DFT results

ordered LiIn0.5Al0.5 (Pmma)
functional: DFT-r2SCAN
hyperbolic window width ΔE: 0.00 eV
C*_ab: 5
L*: 83
a*: 1
b*: -5
minimum plasma frequency over polarization directions: 2.48 eV

Pr2CdSn4 (Pnma)
functional: DFT-r2SCAN
hyperbolic window width ΔE: 0.00 eV
C*_ab: 1
L*: 81
a*: 0.00
b*: 1
minimum plasma frequency over polarization directions: 2.26 eV

ScWC2 (P63/mmc)
functional: DFT-r2SCAN
hyperbolic window width ΔE: 0.00 eV
C*_ab: 15
L*: 66
a*: 10
b*: -11
minimum plasma frequency over polarization directions: 3.45 eV

Y4BiTe3 (Pm-3m)
functional: DFT-r2SCAN
hyperbolic window width ΔE: 0.00 eV
C*_ab: 8
L*: 53
a*: -2
b*: -8
minimum plasma frequency over polarization directions: 4.83 eV

Zr13Re2 (I4/m)
functional: DFT-r2SCAN
hyperbolic window width ΔE: 0.00 eV
C*_ab: 2
L*: 77
a*: 2
b*: 0.0
minimum plasma frequency over polarization directions: 2.28 eV

La4GeSe3 (Pm-3m)
functional: r²SCAN+rVV10
hyperbolic window width ΔE: 0.00 eV
C*_ab: 3
L*: 59
a*: -3
b*: 0.0
minimum plasma frequency over polarization directions: 3.56 eV

ScAl5N5 (P3m1)
functional: DFT-r2SCAN
hyperbolic window width ΔE: 0.00 eV
C*_ab: 8
L*: 48
a*: -8
b*: 1
minimum plasma frequency over polarization directions: 0.00 eV

K2Na6PdGa (P4/nmm)
functional: DFT-r2SCAN
hyperbolic window width ΔE: 0.00 eV
C*_ab: 4
L*: 92
a*: 0.00
b*: 4
minimum plasma frequency over polarization directions: 3.64 eV